Simulation summary

We ran r2SCAN+rVV10 on the band of the umbrella of CH3 bonded to N (mixed with the antisymmetric deformation of CH3 bonded to N; 6 modes per cell) at the reacting site after the step Zr-O-H* + Hf(NMe2)4 → Zr-O-Hf(NMe2)3* + HNMe2 (earlier: ZrCl4 binds at O-H and loses Cl as HCl, then H2O replaces the grafted group's Cl with OH, releasing HCl (three times)) on α-cristobalite SiO2(101) with 4.9 single silanols per nm² (1.6 nm² cell) (remark: such values missed their lab check in r2SCAN+rVV10; the product may have lower forms) and found that its harmonic wavenumber (intensity-weighted mean) is 1451 cm-1 and its harmonic wavenumber with D in place of H is 1107 cm-1.